## InGaZnO₄ in a low-density amorphous state at 4.75 g/cm³, O atom (bonded to 2 In, 1 Ga and 1 Zn; 2.92 Å from the defect) at interstitial H (charge +1; as a hydroxyl; nearest metals In at 2.5 Å, In at 2.5 Å, Zn at 2.6 Å, In at 2.7 Å and In at 2.7 Å)
DFT-r2SCAN results
remark: not checked against measurements; a learned potential made the glass; without the cell's charged background, about 0.2 eV higher per unit of positive charge; with the core hole its sign may differ
initial-state contribution to the O 1s binding energy shift from the average over O atoms in the defect-free film: 0.22 eV
initial-state ΔBE(O 1s) vs. the same atom without the defect: 0.25 eV

## amorphous oxide with a metal composition of In:Ga:Zn = 2:1:1, O atom (bonded to 3 In and 1 Ga; 3.90 Å from the defect) at interstitial H (charge -1; as a hydroxyl; nearest metals In at 2.6 Å, In at 2.7 Å, Zn at 2.8 Å, Ga at 2.8 Å and Zn at 3.2 Å)
DFT-r2SCAN results
remark: not checked against measurements; a learned potential made the glass; it may ionize in a larger cell; metals trap two of the electrons, and in HSE06 such forms are almost never as stable as charge +1; without the cell's charged background, about 0.2 eV higher per unit of positive charge; with the core hole its sign may differ
initial-state contribution to the O 1s binding energy shift from the average over O atoms in the defect-free film: -0.21 eV
initial-state ΔBE(O 1s) vs. the same atom without the defect: -0.02 eV